According to r2SCAN-L, cubic CuTi3 (Fm-3m, no. 225) (on the lattice of Ti3Ir) (remark: doubtful: the cells may be in different spin or electronic states, so their differences needn't come from the stated change) has a magnetic moment of 0.69 μB per atom.